Computed values

Compound  Space group  System  Method  Remark  Result  measured
PbO  Fm-3m  -  r2SCAN  -  computed band gap 0.00 eV  PbO (phase not stated): band gap = 2.0 eV
CdTe(001)  Pnma  7.7 Å thick  PBEsol  doubtful: the cells may differ in a second way, such as a distortion that only some of them made, so their differences needn't come from the stated change  surface energy 0.12 J/m2  -